compound & space group & case & method & remark & result \\
\hline
Ir(111)/Pca2_1-Hf0.5Zr0.5O2(111)/Ir(111) junction in short circuit & - & 6 cation planes thick, ordered alloy, fcc Ir strained to fit the film, abrupt single-domain model, polarization counted from cubic fluorite, with 1 O removed for each outermost cation at its top interface, polarized away from the top interface, planes counted from the interface that the polarization points away from & r²SCAN+rVV10 & not checked against measurements & mean cation Bader charge in cation plane 1 2.24 e; mean cation Bader charge in cation plane 2 2.67 e; mean cation Bader charge in cation plane 3 2.67 e; mean cation Bader charge in cation plane 4 2.67 e; mean cation Bader charge in cation plane 5 2.67 e; mean cation Bader charge in cation plane 6 2.54 e \\
aqueous [Hf(C4H4O5)(H2O)5]²⁺ ion & - & dodecahedral, singlet, ligand bound by 1 alcohol O and 2 carboxyl O, protonated at carboxyl O; ligand, in any protonation state: L-malate & ωB97M-V/SMD//B3LYP-D4 with no outer waters & - & HOMO energy -10.038 eV; LUMO energy (may be a diffuse state) 0.374 eV; continuum solvation energy -1008.6 kJ/mol; dipole moment (about the center of mass) 24.27 D \\
Pca2₁ ZrO2 with 6.25% Sn on the cation sites & - & (001) film at +2% biaxial strain, one quasi-random Zr30Sn2O64 cell, uniform polarization reversal with the polar and spacer layers swapping roles & r²SCAN+rVV10 & not checked against measurements & energy of the reversed state relative to the start, with the dopants left in place 0.0 meV per formula unit; spontaneous polarization (half the charge switched along c) 41.3 μC/cm² \\
α-cristobalite SiO2(101) surface with 4.9 single silanol groups per nm² & - & surface O atom (bonded to Si, and to Zr of the adsorbate; 0.4 Å below the adsorbate-free surface's top heavy atom) beside the adsorbed product of the step O-Zr(NMe2)3* + H → O-Zr(NMe2)2(NMeCH2)* + H2 (earlier: Zr(NMe2)4 binds at O-H and loses NMe2 as HNMe2), coverage 0.61 per nm² & r²SCAN+rVV10 & the product may have lower forms & bond length O-Si 1.59 Å; bond length O-Zr (to the adsorbate) 2.01 Å \\
aqueous reaction [CeF4(H2O)3]⁻ + F⁻ → [CeF5(H2O)]²⁻ + 2 H2O & - & - & ωB97M-V/SMD//B3LYP-D4 with 12 explicit outer waters & this method missed its lab check; the method's mean absolute error on like measurements is 2.5 log units & log10 of the binding constant at 25 °C -2.4; standard Gibbs energy of reaction at 25 °C 13.7 kJ/mol \\
Pt atom occupying an Ti site in amorphous Ti38B25N37 & - & mean over sites & PBEsol on r²SCAN geometries & not checked against measurements; a learned potential made the glass; sites were chosen for an easy hop of the host's atom & barrier to hop into a neighbouring Ti vacancy 0.99 eV \\
(0001) face of wurtzite-structure ZnO after hydroxylation, carrying 5.6 OH bridges per nm² & - & C atom (bonded to H and 2 C; one of 3 alike) of intact adsorbed pyridine, coverage 0.92 per nm² & PBEsol ΔSCF on r²SCAN+rVV10 geometries & the slab has an unscreened polarization field; the slab's own field lowers the top's lines by roughly 0.2 eV against the substrate's; a bond of the surface opens; less sure, as electrons probably drifted into a level that the hole pulls down & core-level C 1s binding energy (from the vacuum level of the adsorbate-free surface, calibrated to one measured line) 289.48 eV \\
Ge(111) surface with each topmost Ge atom bonded to one H atom & - & etch step (*Ge)GeHCl2 + HF(g) + H2O(g) → *GeH + GeHCl2F(g) + H2O(g) (HF breaking the last Ge-Ge back bond, with H2O as the proton's relay), 1.25 nm² cell & RPBE//r²SCAN+rVV10 & not checked against measurements & co-adsorption energy of both molecules before reaction (negative if bound) -0.38 eV; reaction energy (from the separated reactants to the separated products) -0.19 eV; reaction energy (from the separated reactants to the adsorbed products, before desorption) 0.03 eV; desorption energy of both gaseous products -0.22 eV \\
a-InGaZnO (In:Ga:Zn = 5:1:3) & - & O atom (bonded to 3 In and 1 Zn; 3.20 Å from the defect) at interstitial H (charge -1; as H on metal; nearest metals In at 2.0 Å, In at 2.0 Å, Zn at 2.6 Å, Zn at 3.0 Å and Ga at 3.2 Å) & HSE06 on r²SCAN geometries & such values missed their lab check; a learned potential made the glass; usually not the lowest form at this charge & quadrupole coupling C_Q of ¹⁷O -1.50 MHz \\
bare rutile GeO2(110) & - & etch step *GeCl2 + HCl(g) → *GeCl2-Cl + H (on 1 O) (HCl splitting its H-Cl bond; once the site has reacted with 2 HCl), 1.07 nm² cell & transition-state theory on RPBE//r²SCAN+rVV10 & not checked against measurements; sensitive to the slab's thickness & log10 of the rate of crossing the barrier in s⁻¹ (from the gas at 1 Torr, per free site, 25 °C) -15.2; log10 of the rate of crossing the barrier in s⁻¹ (from the gas at 1 Torr, per free site, 250 °C) -7.7; log10 of the rate of crossing the barrier in s⁻¹ (from the gas at 1 Torr, per free site, 600 °C) -3.6 \\
HfZrO4 & No. 65 & Mn incorporated on the Zr sublattice & r2SCAN & - & distance from the Mn atom to its nearest neighbour, O (charge +2) 1.89 Å; displacement of the Mn atom from the lattice site (charge +2) 0.01 Å \\
bare monoclinic HfO2(001) & - & ordered monolayer of the carboxylic acid C13H10O2 (R-COOH → RCOO* + H*, R = biphenyl-4-yl, H* on a surface anion), 2.53 molecules per nm², 2 per cell & r²SCAN+rVV10 on rev-vdW-DF2 geometries & this kind of calculation missed its lab check; such changes were mostly too negative; the surface may rebuild to a lower form; includes a rearrangement of the surface & change in work function on coating (the step in the vacuum level, with no band bending) -1.88 eV \\
cubic In2O3 & - & Br incorporated on the O sublattice, charge +2, spin 1/2, about C1 symmetry, nucleus: In with 6 O at 2.11 to 2.27 Å, 2.27 Å from the atom with the most spin & r²SCAN on HSE06 geometries & the isotropic part lacks core polarization & isotropic ¹¹⁵In hyperfine coupling a -64.4 MHz; axial ¹¹⁵In hyperfine coupling b (A∥ = a + 2b) -2.25 MHz \\
amorphous In-Zn oxide (In:Zn = 5:1) & - & O atom (neighbours In at 2.08 Å (which has 6 O), In at 2.10 Å (5 O), In at 2.14 Å (6 O); 2.75 Å from the defect) at interstitial H (charge -1; as H on metal; nearest metals In at 1.9 Å, In at 2.0 Å, Zn at 2.7 Å, In at 3.2 Å and In at 3.4 Å) & r²SCAN ΔSCF & not checked against measurements; a learned potential made the glass; usually not the lowest form at this charge; without the cell's charged background, about 0.2 eV higher per unit of positive charge & core-level O 1s binding-energy shift (relative to its element's mean in the defect-free film) -0.47 eV \\
hydroxylated (0001) surface of hexagonal La2O3 with 10.0 OH groups per square nanometer & - & band of the bend of OH bonded to three La (mixed with the bend of OH bonded to Hf and two La; the 2nd highest in wavenumber of 3 such; 2 modes per cell) at the reacting site after the step O-H* + HfCl4 → O-HfCl3* + HCl, 1.2 nm² cell & rev-vdW-DF2 & not checked against measurements; one of several forms of this termination; the product may have lower forms & infrared intensity (per cell, field normal to the surface) 47 km/mol \\
cubic Sc2O3 & Ia-3 & vacancy of Sc, on the Sc site with 6 O neighbours at a mean 2.12 Å, net spin 1 μB at charge 0 and 0 μB at charge -1 & HSE06 & one charge is never the lowest (negative U) & mass-weighted displacement ΔQ between the charge states (0/-1) 2.19 amu^½ Å; largest displacement of an atom between the charge states (0/-1) 0.13 Å \\
the aqueous cleavage of the Ge-Si bond of Ge(SiH3)(OH)2-SiH3 (a cluster model of SiGe) by HF & - & no further explicit waters, etchant at 1 mol/L, direct path with no adduct & PBE0-D3(BJ)/SMD//B3LYP-D4 & this method missed its lab check; ωB97M-V's barriers for Ge and SiGe are far above those from measured etch rates & Gibbs energy barrier at 25 °C (largest rise from the reactants or any minimum reached first) 177.0 kJ/mol; log10 of the Eyring rate per bond in s⁻¹ (25 °C, 1 mol/L of etchant) -18.2 \\
hydroxylated β-Ga2O3(010), with 5.8 terminal OH and 5.8 bridging OH per nm² & - & reaction O-GaEt2* + O3 → O-GaEt(CH2CH2-OOOH)* (oxidant's insertion; following O-H* + GaEt3 → O-GaEt2* + C2H6; the grafted Ga is bonded to one O and one OH of the surface), 1.37 nm² cell & r²SCAN+rVV10 & - & Bader charge of the reacting C atom at the transition state -0.11 e; Bader charge of the reacting H atom at the transition state 0.33 e \\
bare rutile TiO2(110) & - & ordered monolayer of the thiol C10H5F17S (R-SH → RS* + H*, R = 1H,1H,2H,2H-perfluorodecyl, H* on a surface anion), 3.49 molecules per nm², 2 per cell & BEEF-vdW on rev-vdW-DF2 geometries & this kind of calculation missed its lab check; sensitive to the slab's thickness; such changes were mostly too negative; protons moved, so the layer isn't quite the equation's product & change in work function on coating (the step in the vacuum level, with no band bending) 0.27 eV \\
oxidative attack of aqueous H2O2, accompanied by the F⁻ ion, on the Ge–Si bond of the SiGe model cluster Ge(OH)3-SiH3 & - & 3 further explicit waters, etchant at 1 mol/L, its parts already together, multistep oxidation & B3LYP-D4/C-PCM & this method missed its lab check; B3LYP-D4 and ωB97M-V disagree, so the saddle may be misplaced; ωB97M-V's barriers for Ge and SiGe are far above those from measured etch rates & Gibbs energy rise at 25 °C (between the two points that set ωB97M-V's barrier) 59.2 kJ/mol \\
the aqueous cleavage of the Si-O bond of SiF3-OZr(OH)3 (a cluster model of a silicate of Zr) by F⁻ & - & 3 further explicit waters, etchant at 1 mol/L, associative path & ωB97M-V/SMD//B3LYP-D4 & this method missed its lab check; the metal has fewer neighbors than in many solids, so may react far more easily than its film; the metal may hold too few waters; forms with a further bridge, which can be much lower, were left out & gas-phase electronic part of the Gibbs energy barrier at 25 °C -5.0 kJ/mol; continuum solvation part of the Gibbs energy barrier at 25 °C 47.6 kJ/mol; zero-point part of the Gibbs energy barrier at 25 °C -3.0 kJ/mol; thermal enthalpy part of the Gibbs energy barrier at 25 °C 0.7 kJ/mol; entropic (-TΔS) part of the Gibbs energy barrier at 25 °C -1.6 kJ/mol \\
Pt monomer on Ir(110) & - & - & transition-state theory on PBEsol & the same calculation in r2SCAN+rVV10 missed its lab check on barriers & rate per path of hopping in the second easiest direction (25 °C) 2.3e-14 s⁻¹; rate per path of hopping in the second easiest direction (100 °C) 3.5e-09 s⁻¹; rate per path of hopping in the second easiest direction (250 °C) 0.0029 s⁻¹; rate per path of hopping in the second easiest direction (400 °C) 5.6 s⁻¹ \\
anatase-phase TiO2 with antimony substituting for 4 of the titanium atoms and 1 titanium vacancy in 16 formula units & - & lowest arrangement found, stress-free, space group P1, the ideal anatase cell's axes a ≤ b & PBEsol on r²SCAN+rVV10 geometries & not checked against measurements & mean Born effective charge of O along a -2.67 e; mean Born effective charge of O along b -2.66 e; mean Born effective charge of O along c -2.44 e \\
aqueous cleavage of the Sn-O bond of Sn(CH3)(OH)2-OSn(OH)2CH3 (a cluster model of a tin-oxo resist) by HO2⁻ (keeping its O-O bond) & - & 3 further explicit waters, etchant at 1 mol/L, a path on which the metal first binds the new group & ωB97M-V/SMD//B3LYP-D4 & this method missed its lab check; includes the metal's uptake of water; the metal may hold too few waters; forms with a further bridge, which can be much lower, were left out & electronic energy of the reactant complex relative to the separated reactants -130.7 kJ/mol; electronic energy of the first transition state relative to the separated reactants (Sn-O forms and 2 H transfers) -84.1 kJ/mol; electronic energy of the intermediate relative to the separated reactants (with the bond whole and a new group other than water on the metal) -126.1 kJ/mol; electronic energy of the second transition state relative to the separated reactants (Sn-O breaks) -100.7 kJ/mol \\